Calculated properties

With harmonic transition-state theory on optB88-vdW//rev-vdW-DF2, we obtain for the bond scission of adsorbed C2H4 that gives CH2CH* and H* on ruthenium (0001) (remark: the same calculation in rev-vdW-DF2 missed its lab check on barriers) a log10 of the forward rate coefficient in s⁻¹ at 200 °C of 10.9, a log10 of the forward rate coefficient in s⁻¹ at 300 °C of 11.3, a log10 of the forward rate coefficient in s⁻¹ at 400 °C of 11.6, a log10 of the backward rate constant in site⁻¹ s⁻¹ at 300 °C and unit coverages of 7.9 and a log10 of the fraction of gas-phase collisions with the surface that lead to reaction at 300 °C of 0.0. Calculations on Mo(CH2CHCH2)(a) → Mo(a) + CH2CHCH2(a) on the (321) face of molybdenum with harmonic transition-state theory on rev-vdW-DF2 (remark: this method missed its lab check on barriers; the barrier may be too low, as DFT didn't follow the whole path) yield a log10 of the forward rate coefficient in s⁻¹ at 200 °C of 6.7, a log10 of the forward rate coefficient in s⁻¹ at 300 °C of 7.8, a log10 of the forward rate coefficient in s⁻¹ at 400 °C of 8.6 and a log10 of the backward rate constant in site⁻¹ s⁻¹ at 300 °C and unit coverages of 7.3. Calculations on BH3* + Cl* → BH2* + HCl* over Rh(111) at an Cl precoverage of 4.0 per nm² (lateral cell area: 1.01 nm²) with harmonic transition-state theory on r2SCAN+rVV10//rev-vdW-DF2 (remark: the same calculation in rev-vdW-DF2 missed its lab check on clean surfaces' barriers; only an estimate, as no saddle converged; the slab's lower magnetic state isn't used) yield a log10(k_f/s⁻¹) at 200 °C, per site at unit coverages of 1.4, a log10(k_f/s⁻¹) at 300 °C, per site at unit coverages of 3.6 and a log10(k_f/s⁻¹) at 400 °C, per site at unit coverages of 5.1. Calculations on the reaction Ni(iPr-amd)2* → Ni(CH3CH(CH2)NC(CH3)NCH(CH3)CH3)(iPr-amd)* + H* on Al/Ni-terminated NiAl(110) precovered with 7.3 CH3 per nm² (1.64 nm² cell, iPr-amd: N,N'-diisopropylacetamidinate) with harmonic transition-state theory on rev-vdW-DF2 (remark: this method missed its lab check on clean surfaces' barriers; may be too fast, as any rise to the separated fragments isn't counted) yield a log10 of the forward rate coefficient in s⁻¹ at 200 °C of -5.6, a log10 of the forward rate coefficient in s⁻¹ at 300 °C of -2.5, a log10 of the forward rate coefficient in s⁻¹ at 400 °C of -0.3 and a log10 of the reactive sticking coefficient at 300 °C, neglecting site blocking by the layer of -12.8. With harmonic transition-state theory on rev-vdW-DF2, we obtain for the bond scission of adsorbed CH3 that gives CH2* and H* on iridium (111) (remark: this method missed its lab check on barriers) a log10 of the forward rate coefficient in s⁻¹ at 200 °C of 9.7, a log10 of the forward rate coefficient in s⁻¹ at 300 °C of 10.1, a log10 of the forward rate coefficient in s⁻¹ at 400 °C of 10.3 and a log10 of the backward rate constant in site⁻¹ s⁻¹ at 300 °C and unit coverages of 9.2. With harmonic transition-state theory on RPBE//rev-vdW-DF2, we obtain for the dissociation of adsorbed CH3NH2 into adsorbed CH3 and NH2 on Si-terminated C49 TiSi2(021) (lattice parameters a < c < b) a log10 of the forward rate coefficient in s⁻¹ at 200 °C of -1.1, a log10 of the forward rate coefficient in s⁻¹ at 300 °C of 1.5, a log10 of the forward rate coefficient in s⁻¹ at 400 °C of 3.4, a log10 of the backward rate constant in site⁻¹ s⁻¹ at 300 °C and unit coverages of -10.1 and a log10 of the fraction of gas-phase collisions with the surface that lead to reaction at 300 °C of -11.0. With harmonic transition-state theory on optB88-vdW//rev-vdW-DF2, we obtain for CH3O(a) → CH3(a) + O(a) on the Al-terminated (001) face of θ-CuAl2 (remark: the same calculation in rev-vdW-DF2 missed its lab check on barriers) a log10 of the forward rate coefficient in s⁻¹ at 200 °C of 3.7, a log10 of the forward rate coefficient in s⁻¹ at 300 °C of 5.5, a log10 of the forward rate coefficient in s⁻¹ at 400 °C of 6.8 and a log10 of the backward rate constant in site⁻¹ s⁻¹ at 300 °C and unit coverages of -9.3. Calculations on the reaction SiBr3I* → SiBr2I* + Br* on Si-terminated hexagonal MoSi2(10-11) with harmonic transition-state theory on rev-vdW-DF2 (remark: this method missed its lab check on barriers; the surface itself rearranges) yield a log10 of the forward rate coefficient in s⁻¹ at 200 °C of 7.8, a log10 of the forward rate coefficient in s⁻¹ at 300 °C of 8.7, a log10 of the forward rate coefficient in s⁻¹ at 400 °C of 9.3, a log10 of the backward rate constant in site⁻¹ s⁻¹ at 300 °C and unit coverages of -2.8 and a log10 of the fraction of gas-phase collisions with the surface that lead to reaction at 300 °C of -3.7. Calculations on the reaction Ti(N(CH3)2)3(Cp)* + H* → Ti(N(CH3)2)3* + CpH* on N/Ti-terminated TiN(100) with harmonic transition-state theory on optB88-vdW//rev-vdW-DF2 (remark: the same calculation in rev-vdW-DF2 missed its lab check on barriers; the path may rise further; a lower path, on which other bonds change too, may exist; only an estimate, as no saddle converged) yield a log10(k_f/s⁻¹) at 200 °C, per site at unit coverages of -6.6, a log10(k_f/s⁻¹) at 300 °C, per site at unit coverages of -3.0, a log10(k_f/s⁻¹) at 400 °C, per site at unit coverages of -0.5 and a log10 of the backward rate constant in site⁻¹ s⁻¹ at 300 °C and unit coverages of -11.8. Calculations on Ni(CH3C(O)CHC(CH2)O)(acac) dissociation to Ni(acac) + CH3C(O)CHC(CH2)O (all species adsorbed on Ni(111)) (acac: acetylacetonate) with harmonic transition-state theory on r2SCAN+rVV10//rev-vdW-DF2 (remark: the same calculation in rev-vdW-DF2 missed its lab check on barriers; its magnetic state may differ from rev-vdW-DF2's) yield a log10 of the forward rate coefficient in s⁻¹ at 200 °C of 2.3, a log10 of the forward rate coefficient in s⁻¹ at 300 °C of 4.2 and a log10 of the forward rate coefficient in s⁻¹ at 400 °C of 5.6.